{"formula": "wurtzite HgS", "xc": "r2SCAN+rVV10", "shear modulus G [GPa]": 13, "Young's modulus [GPa]": 37}
{"formula": "Al2As2K2O7", "sg": "P-3m1", "xc": "r2SCAN meta-GGA", "shear modulus G [GPa]": 29, "Young's modulus [GPa]": 75}